DFT results

With OFR2, we obtain for MnHfC in No. 189 ((0001) in-plane biaxial strain of -1.6%) a density of states within about 0.2 eV of the Fermi level of 0.528 states/eV per atom.
Calculations on cobalt(II) selenide in No. 131 with PBEsol yield a density of states within about 0.2 eV of the Fermi level of 0.867 states/eV per atom and a mean Fermi velocity of 2.798 10⁵ m/s.
Calculations on IrSb in No. 194 with r²SCAN+SOC yield a density of states within about 0.2 eV of the Fermi level of 0.460 states/eV per atom and a mean Fermi velocity of 7.426 10⁵ m/s.
With TPSS, we obtain for GaHgTe2 in No. 140 a density of states within about 0.2 eV of the Fermi level of 0.501 states/eV per atom.